* rhombohedral TiTaCN (R3m), O-on-C substitution (OC), 1 out of 7: LAK electronic density of states near the Fermi level (within about 0.4 eV) 0.356 states/eV per atom
* monoclinic MgAg3 (C2/m), neutral vacancy on the Ag sublattice (VAg) (site 1 of 3), 32-atom supercell: DFT (PBEsol) electronic density of states near the Fermi level (within about 0.4 eV) 0.263 states/eV per atom
* tetragonal RhSn2 (I4/mcm): MS1 electronic density of states near the Fermi level (within about 0.4 eV) 0.366 states/eV per atom
* tetragonal YMn2Al5 (I4/mmm), neutral vacancy on the Mn sublattice (VMn), 32-atom supercell: DFT (PBEsol) electronic density of states near the Fermi level (within about 0.4 eV) 0.525 states/eV per atom, spin polarisation of the electronic states near the Fermi level -22.58 %, total spin moment per cell 15.22 μ_B, largest local spin magnetic moment μ_spin 2.461 μ_B